Simulation summary

Task: estimate the PBEsol (partly with r2SCAN force constants) + T-matrix and Boltzmann transport result for W on Si's site in 3C-SiC (space group F-43m) (neutral, 2 unpaired electrons, 1e20 defects/cm³) (remark: the same calculation in r2SCAN missed its lab check; leaves out scattering by the defect's spin or reorientation; from a small supercell, whose images affect the defect strongly; the force constants are rough; sensitive to a small gap between the defect's levels).
Answer: ⟨τ_ph-def⁻¹⟩ at 2 THz (IFC perturbation only) 0.16 ns⁻¹, ⟨τ_ph-def⁻¹⟩ at 3 THz (IFC perturbation only) 0.93 ns⁻¹, ⟨τ_ph-def⁻¹⟩ at 4 THz (IFC perturbation only) 3.8 ns⁻¹, ⟨τ_ph-def⁻¹⟩ at 6 THz (IFC perturbation only) 170 ns⁻¹, ⟨τ_ph-def⁻¹⟩ at 8 THz (IFC perturbation only) 120 ns⁻¹ and ⟨τ_ph-def⁻¹⟩ at 12 THz (IFC perturbation only) 69 ns⁻¹